DFT results

Compound; Functional; Remark; log10 of an upper bound on the high-pressure rate constant in s⁻¹ at 200 °C; log10 of an upper bound on the high-pressure rate constant in s⁻¹ at 300 °C; log10 of an upper bound on the high-pressure rate constant in s⁻¹ at 400 °C
gas-phase reaction SbCl2(OSiMe3) → SbCl2 + OSiMe3; a collision-limit estimate on CCSD(T)//PBE0-D3(BJ); not checked against measurements; -22.7; -15.3; -10.1